r2SCAN predicts that Sc2Rh5B2Sb (space group P4/mbm, tetragonal) has a volume of 13.9 Å³ per atom.

r2SCAN predicts that Ta5Cr4Fe (space group P4/mmm) (remark: metallic, and in good metals electrons carry most of the heat) has a K/G of 2.33, a longitudinal sound velocity vL of 5.01 km s⁻¹, a shear wave velocity of 2.62 km s⁻¹, a Debye velocity of 2.93 km s⁻¹, a θ_Debye of 356 K and a minimum lattice thermal conductivity κ_min of 0.95 W/(m·K).